Calculated properties

Q: What does optB88-vdW give for a neutral nitrogen-site vacancy (VN) (site 3 of 3) in Hf5N5O2 [C2/m] (pure-element reservoirs, 36-atom supercell) (remark: doubtful: it includes the strain energy of another functional's geometry)?
A: The E_f is 4.56 eV.

Task: estimate the SevenNet-0 (machine-learned potential) result for a neutral tellurium interstitial (Te_{i}) in 2H-MoTe2 (24-atom cell, Te-rich growth conditions) (remark: doubtful: it includes the strain energy of another functional's geometry).
Answer: E_f 2.15 eV

Q: What does PBE give for a neutral Pt vacancy in PtTe2 [P-3m1] (27-atom cell, Te-rich) (remark: doubtful: it includes the strain energy of another functional's geometry)?
A: The E_f is 0.58 eV.

Task: estimate the PET-OMAD-S (machine-learned potential) result for a neutral copper interstitial defect (Cu_{i}) in CSi7 [P-43m] (32-atom cell, Si-rich growth conditions).
Answer: E_f 0.65 eV